## pair of neutral Ne and Sr atoms in vacuum, lowest electronic state found, classical scattering by the repulsive part of the potential, by centre-of-mass energy
scalar-relativistic CCSD(T) results
remark: not checked against measurements
σ_MT(E = 100 eV): 3.16 Å²
σ_MT(E = 300 eV): 1.79 Å²
σ_MT(E = 1000 eV): 0.885 Å²
σ_MT(E = 3000 eV): 0.397 Å²